DFT results

Pt3Te2 (R32), biaxially strained by +1.5% in the (11-20) plane by DFT-PBEsol => volume per atom 21.1 Å3/atom
Ga4PAsSb2 (Amm2), at a pressure of 1 GPa by TPSS => volume per atom 25.0 Å3/atom
Ti2Nb4Mo8AlAg (C2/m), -0.8% uniaxial strain along [100] by DFT (r2SCAN) => volume per atom 16.2 Å3/atom
Ag2CdSiSeTe3 (P1), 42% unlike-species pairs, P1 ordering by PET-OMAD-S (machine-learned potential) => volume per atom 29.2 Å3/atom